Calculated properties

Task: estimate the PBEsol+DMFT result for RuNi5 (Pmmn).
Answer: largest lasting moment of a d shell in the paramagnet 0.432 μB, largest instantaneous moment of a d shell 1.588 μB and mass enhancement of the quasiparticles 1.788

Q: What does DFT (LDA) give for N incorporated on the O sublattice (6-fold site) in Cs2CaCd2O4 (C2/m) (1 in 12) (remark: doubtful: it includes the strain energy of another functional's geometry)?
A: The substitution energy is 5.1 eV.

Q: What does DFT-HSE06 give for a neutral U-site vacancy in CsUAgSe3 (Cmcm) (36-atom cell)?
A: The density of states within about 0.4 eV of the Fermi level is 0.099 states/eV per atom, the spin polarisation near the Fermi level is 32.32 %, the net spin moment of the cell is 6 μB and the largest spin moment on one atom is 1.727 μB.

Task: estimate the DFT-r2SCAN result for As incorporated on the S sublattice (site 3 of 3) in Pb4S3Se (Cmmm) (1 in 12).
Answer: substitution energy 1.8 eV

Task: estimate the DFT-r2SCAN result for the (10-10) surface of CoAl3 (P-3m1) (14.6 Å film).
Answer: density of states within about 0.2 eV of the Fermi level 0.468 states/eV per atom, spin polarisation near the Fermi level -19.27 % and largest spin moment on one atom 1.190 μB

Task: estimate the PBEsol+SOC result for IrRh5Pt4 (P4/mmm).
Answer: density of states within about 0.4 eV of the Fermi level 1.434 states/eV per atom

Q: What does DFT-HSE06 give for Li3CeBi2 (C2/m)?
A: The theoretical band gap is 0.2 eV.

Q: What does DFT-r2SCAN give for Ag substituting for Pb (3-fold site) in Pb3O4 (P42/mbc) (1 in 12)?
A: The substitution energy is 3.3 eV.

Q: What does DFT-r2SCAN give for Si substituting for As in Ga6N2P3As (P3m1) (1 in 4)?
A: The lattice constant a is 3.658 Å, the lattice constant c is 18.09 Å, the mean distance from the doped site to its 4 nearest neighbours is 2.339 Å and the change in volume per atom is -0.427 %.

Q: What does WC give for the (110) surface of Ti2InAl (P4/mmm) (6.1 Å film) (remark: doubtful: it includes the strain energy of another functional's geometry)?
A: The surface energy is 1.6 J/m².

Task: estimate the DFT-HSE06 result for Pt incorporated on the Fe sublattice (next to 4 Fe and 4 Ga) in Fe3Co3Ga2 (Pmmm) (16.7% Pt).
Answer: density of states within about 0.4 eV of the Fermi level 0.213 states/eV per atom, spin polarisation near the Fermi level 19.56 %, net spin moment of the cell 24.46 μB and largest spin moment on one atom 3.310 μB

Q: What does HSE06+D3(BJ) give for HfZr3Sn2S4Se8 (Cm) (remark: doubtful: it includes the strain energy of another functional's geometry)?
A: The energy of mixing from Hf2SnS2Se4 and Zr2SnS2Se4 in the P3m1 structure is 1.085 meV/atom.

Q: What does rev-vdW-DF2 give for Pd3Te3Se (Cm) (remark: doubtful: it includes the strain energy of another functional's geometry)?
A: The energy of mixing from Pd3Te4 and Pd3Se4 in the C2/m structure is 10.79 meV/atom.

Task: estimate the DFT-r2SCAN result for Ti substituting for Zr in ZrTaO4 (P-1) (1 in 6).
Answer: spin polarisation near the Fermi level 3.38 %

Q: What does DFT-r2SCAN give for Ba3SrMg8 (R3m)?
A: The density of states within about 0.4 eV of the Fermi level is 0.827 states/eV per atom.

Task: estimate the HSEsol result for the (010) NiTi surface (Pnma) (8.1 Å film).
Answer: work function 4.5 eV